Formula; System; Functional; Remark; Reacting Mo-C distance at the transition state [Å]; Reacting Mo-W distance at the transition state [Å]; Reacting C-W distance at the transition state [Å]
bare W(110); "reaction Mo(CO)6 → Mo(CO)5* + CO* at a full inhibitor layer of bis(dimethylamino)dimethylsilane (bound by SiMe2(NMe2)2 → SiC4H12N* + C2H6N*; 1.3 per nm²), less one molecule per cell,, 1.48 nm² cell"; r²SCAN+rVV10; an unconfirmed saddle; 2.51; 2.89; 2.75